* amorphous Al0.9La0.1O1.5 on 4H-SiC: r2SCAN with hybrid band edges (remark: a learned potential made the glass) hole barrier 2.659 eV
* largely disordered Lu3W/amorphous ZrO2 stack, with 4.5 O/nm² at the interface: r2SCAN with HSE06 band edges (remark: a learned potential made the glass; doubtful) hole barrier 4.417 eV
* crystalline HfC/amorphous ZrO2 stack, with 4.5 O/nm² at the interface: r2SCAN with HSE06 band edges (remark: a learned potential made the glass; doubtful) hole barrier 4.319 eV
* amorphous Si0.8Y0.2O1.9 gate dielectric on GaN: r2SCAN with hybrid band edges (remark: a learned potential made the glass) hole barrier 1.89 eV